We ran PBEsol ΔSCF on r2SCAN+rVV10 geometries on an O atom (in C11H20O2; bonded to C, and to Si of the surface; accepting an H bond from O) of reacted 2,2,6,6-tetramethyl-3,5-heptanedione (enol) (turned into C12H23O2 (with CH3 from the slab, on Si)) on amorphous SiO2 with 2.1 OSiMe3 and 2.1 OH per nm² (coverage 0.69 per nm²) (remark: its lab check passed, but had no case like this; one small patch, and a learned potential made the glass; the surface is metastable, as it has a lower form; other products may be lower) and found that its O 1s BE (vs. E_vac of the adsorbate-free surface, one-point calibration to experiment) is 536.60 eV and its binding energy offset of the oxygen 1s photoemission peak from the substrate's own peak is -0.94 eV.

We ran r2SCAN ΔSCF on r2SCAN+rVV10 geometries on a surface O atom (bonded to 2 Hf, and to Cl of the adsorbate; 0.1 Å above the adsorbate-free surface's top heavy atom) beside intact adsorbed Cl2 on bare m-HfO2(001) surface (adsorption density 0.95 nm⁻²) (remark: its lab check passed, but had no case like this; the surface is metastable, as it has a lower form; partly dissociated, with a bond stretched by over 18%; at best metastable, as a reacted form is lower; a bond of the surface opens) and found that its O 1s BE (vs. E_vac of the adsorbate-free surface, one-point calibration to experiment) is 536.81 eV, its binding energy offset of the oxygen 1s photoemission peak from the substrate's own peak is 0.76 eV, its O 1s core-level shift excluding final-state screening, relative to the same line of the substrate is 1.21 eV and its relaxation contribution to the O 1s chemical shift with respect to the substrate peak is -0.45 eV.